First-principles data

Task: estimate the G0W0 with spin-orbit coupling result for GeTeO5 in P21/c.
Answer: calculated band gap 2.96 eV

Task: estimate the DFT-r2SCAN result for a Zr3Ni3Sb4(110) slab in I-43d.
Answer: adsorption energy of whole NH3 in r2SCAN -1.43 eV

Q: What does DFT-r2SCAN give for Ba2Sc2(B2O5)(BO3)2 in C2/c?
A: The bulk modulus is 99 GPa.

Task: estimate the DFT-HSE06 result for K2Pd3S4 in Fmmm.
Answer: calculated least direct gap 2.18 eV

Q: What does G0W0@r²SCAN give for GaSbO4 in Pnc2?
A: The calculated band gap by G0W0 is 3.84 eV.

Task: estimate the r²SCAN+rVV10 result for the (010) surface of Sn(SO4)F2 in P21/c.
Answer: semilocal ionisation energy 9.94 eV and semilocal electron affinity 6.51 eV

Q: What does DFT-r2SCAN give for a Zr4AlC2(10-11) slab in P63/mmc?
A: The work function is 3.35 eV.

Q: What does DFT-r2SCAN give for a TaV2C2(0001) slab in R-3m?
A: The surface energy is 2.34 J/m².

Task: estimate the r²SCAN+rVV10 result for CdBeSe2 in Pna21.
Answer: density 5.27 g/cm³, energy above competing phases 20 meV/atom and cohesive energy 3.46 eV/atom

Q: What does r²SCAN+rVV10 give for KBaSb in F-43m?
A: The volume is 45.9 Å³ per atom.

Q: What does r²SCAN+rVV10 give for NiPtTe4 in P2/m?
A: The formation energy is -0.33 eV per atom.

Task: estimate the DFT-r2SCAN result for HoY3Ti4O14 in C2/c.
Answer: bulk modulus 203 GPa